First-principles data

At the HSE06 level, the Ti(Hf)–v(O) center in monoclinic hafnium dioxide [P2_1/c, No. 14] (charge -1, spin 1/2, on the O site with 3 Hf at a mean 2.08 Å, about C1 symmetry, nucleus: O with 3 Hf at 2.10 to 2.18 Å and 1 Ti at 2.41 Å, 2.41 Å from the atom with the most spin) shows a principal ¹⁷O hyperfine value (smallest in size) of -4.32 MHz, a principal ¹⁷O hyperfine value (middle in size) of -5.30 MHz, a principal ¹⁷O hyperfine value (largest in size) of -6.82 MHz and a core-polarization part of the isotropic ¹⁷O hyperfine coupling of 0.09 MHz.
According to HSE06, the Ge(Si)–O(i) center in quartz (silicon(IV) oxide) [P3_221, No. 154] (charge +1, spin 1/2, about C1 symmetry, nucleus: O with 1 Si at 1.64 Å and 1 Ge at 1.70 Å, 2.63 Å from the atom with the most spin) has a principal ¹⁷O hyperfine value (smallest in size) of -2.42 MHz, a principal ¹⁷O hyperfine value (middle in size) of -2.66 MHz, a principal ¹⁷O hyperfine value (largest in size) of -16.5 MHz and a core-polarization part of the isotropic ¹⁷O hyperfine coupling of 3.48 MHz.
At the HSE06 level, N on O's site next to a vacancy of Al in alpha-Al2O3 [R-3c] (charge -1, spin 1/2, about C1 symmetry, nucleus: O with 3 Al at 1.76 to 1.83 Å, 2.76 Å from the atom with the most spin) shows a principal ¹⁷O hyperfine value (smallest in size) of -0.61 MHz, a principal ¹⁷O hyperfine value (middle in size) of -0.94 MHz, a principal ¹⁷O hyperfine value (largest in size) of -6.95 MHz and a core-polarization part of the isotropic ¹⁷O hyperfine coupling of 1.43 MHz.
According to HSE06, Li on Zn's site in InGaZnO4 [P2/m] (Ga and Zn ordered in rows, charge 0, spin 1/2, about C1 symmetry, nucleus: O with 1 Li at 1.95 Å and 3 In at 2.13 to 2.14 Å, 2.84 Å from the atom with the most spin) has a principal ¹⁷O hyperfine value (smallest in size) of -0.06 MHz, a principal ¹⁷O hyperfine value (middle in size) of 0.20 MHz, a principal ¹⁷O hyperfine value (largest in size) of -18.3 MHz and a core-polarization part of the isotropic ¹⁷O hyperfine coupling of 4.94 MHz.